Computed values

With AM05, we obtain for HfNiSi4 [C2/m] a volume of 15.1 Å³ per atom.